First-principles data

Crystal	Space group	Case	Method	Remark	Result
Bi$_{2}$Sn$_{2}$Au$_{3}$	C2/m, #12	(110) slab, 8.1 Å film	HISS	-	work function Φ 4.26 eV
Sn$_{4}$SeTe$_{3}$	P2/c, #13	antimony substitutional on selenium, 1 in 4	DFT-PBEsol	doubtful	substitution energy 0.86 eV
BiAgBa	P4/nmm, #129	(100) slab, 12.4 Å film	DFT-PBEsol	-	work function Φ 3.09 eV
IrLaGe$_{2}$	Cmcm, #63	(001) slab, 6.6 Å film	DFT-r2SCAN	-	average nearest-neighbor distance ⟨d$_{NN}$⟩ 2.640 Å; slab thickness d between the centres of the outermost atoms 4.544 Å; smallest interatomic separation 2.425 Å
orthorhombic silver aluminum oxide	-	cadmium substitutional on aluminum, 1 in 8	r2SCAN+rVV10	-	substitution energy 7.29 eV
Fe$_{2}$TiSr$_{3}$O$_{9}$	P$\bar{3}$m1, #164	neutral strontium-site vacancy (site 2 of 2), 45-atom cell, from the pure elements	DFT-HSE06	doubtful: it includes the strain energy of another functional's geometry	defect formation enthalpy ΔH$_{f}$ 9.35 eV
HgAu$_{3}$LiHf	Cm, #8	-	DFT-PBEsol	-	transverse acoustic velocity v$_{T}$ in polycrystalline form 1.401 km/s; Debye temperature Θ$_{D}$ from the average sound velocity 180.4 K
TaHfSe	P4/nmm, #129	molybdenum substitutional on tantalum, 1 in 8	MS-B86bl	doubtful: it includes the strain energy of another functional's geometry	substitution energy -0.12 eV
GaIn$_{3}$PAs$_{3}$	P1, #1	neutral indium-site vacancy (next to 2 As and 2 P), 32-atom cell, from the pure elements	DFT-HSE06	doubtful: it includes the strain energy of another functional's geometry	defect formation enthalpy ΔH$_{f}$ 4.77 eV
alpha-PbO2-type SnO2	Pbcn	Cu substituting for Sn, 1 in 16	DFT-PBEsol	-	substitution energy 6.05 eV
Sc2Al3N5	Imm2	-	DFT-HSE06	-	theoretical maximum gap around the Fermi energy 3.904 eV; theoretical energy gap between occupied and unoccupied states 3.904 eV
SnAu$_{5}$Y$_{6}$	Cmmm, #65	(010) slab, 15.2 Å film	DFT-PBEsol	-	density of states within about 0.2 eV of the Fermi energy 0.618 states/eV per atom
Ba2Sr3InGa5	P-6m2	Zn substituting for Ga (3-fold site), 1 in 20	DFT-HSE06	doubtful: it includes the strain energy of another functional's geometry	substitution energy 0.43 eV
Mo$_{4}$WNb$_{3}$	P4/mmm, #123	vanadium substitutional on tungsten, 1 in 4	DFT-r2SCAN	-	substitution energy -0.02 eV
BaFe2B2O7	R32	S substituting for O (2-fold site), 1 in 28	DFT-HSE06	not the ground state	theoretical maximum gap around the Fermi energy 2.970 eV; theoretical energy gap between occupied and unoccupied states 2.970 eV; cell spin magnetic moment 40 Bohr magnetons; highest spin magnetic moment among all atomic sites 3.987 Bohr magnetons
Fe$_{4}$VTi$_{3}$Ta$_{4}$	P2/m, #10	-	DFT-r2SCAN	doubtful	average volume per atom 14.8 Å^3/atom
alpha-silicon nitride	-	niobium substitutional on silicon (site 2 of 2), 1 in 24	WC	-	cell spin magnetic moment 1 Bohr magnetons
YSc2InN4	Cmmm	-	DFT (LDA)	-	theoretical maximum gap around the Fermi energy 0.658 eV; theoretical energy gap between occupied and unoccupied states 0.658 eV
scheelite hafnium germanate	-	gold substitutional on germanium, 1 in 4	WC	-	cell spin magnetic moment 1 Bohr magnetons; highest spin magnetic moment among all atomic sites 0.364 Bohr magnetons
AlBiB$_{2}$O$_{6}$	C2, #5	-	DFT-PBEsol	-	average distance from B to its 3 nearest neighbors 1.377 Å; average distance from Al to its 3 nearest neighbors 1.747 Å
Rb2Pt3S4	Fmmm	-	AM05	-	theoretical maximum gap around the Fermi energy 1.412 eV; theoretical energy gap between occupied and unoccupied states 1.412 eV
La2PtAl	R3m	Sn substituting for Al, 1 in 8	DFT-HSE06	-	density of states within about 0.4 eV of the Fermi energy 0.650 states/eV per atom
Nb$_{3}$Ti$_{4}$	I4/mmm, #139	(001) slab, 11.1 Å film	r2SCAN+D3(BJ)	-	surface energy σ 3.00 J/m2
Al$_{2}$In$_{2}$NP$_{3}$	P3m1, #156	neutral indium-site vacancy (next to 3 N and 1 P), 32-atom cell, from the pure elements	DFT-r2SCAN	-	defect formation enthalpy ΔH$_{f}$ 4.57 eV
PtMg$_{2}$SrGe	I4mm, #107	neutral germanium-site vacancy, 25-atom cell	DFT-HSE06	-	density of states within about 0.4 eV of the Fermi energy 0.337 states/eV per atom
antifluorite dimagnesium carbide	-	selenium substitutional on magnesium, 6.25% Se	AM05	-	theoretical energy gap between occupied and unoccupied states 0.162 eV
InPdPtLa	P$\bar{6}$m2, #187	nickel substitutional on platinum, 1 in 8	SevenNet-0 (machine-learned potential)	-	substitution energy 1.16 eV
NaAlSe2	I4/mcm	(100) surface, 3.8 Å film	r2SCAN+D3(BJ)-ATM	-	surface energy σ 0.28 J/m2
Pt$_{3}$IrCa$_{2}$Si$_{4}$	C222, #21	-	vdW-DF-C09	-	density of states within about 0.4 eV of the Fermi energy 0.364 states/eV per atom
NiMoB$_{2}$	P2$_{1}$/m, #11	(010) slab, 7.6 Å film	MACE-MPA-0 (machine-learned potential)	-	surface energy σ 3.23 J/m2
VCsCl$_{6}$	C2/m, #12	(010) slab, 13.8 Å film	DFT-HSE06	-	CBM depth below vacuum 5.99 eV
AuTa	-	(101)-oriented film, about 12 Å thick ({111} on the underlying cubic axes), with V for the outermost Ta	DFT-r2SCAN	-	magnetic moment 0.67 μ_B/atom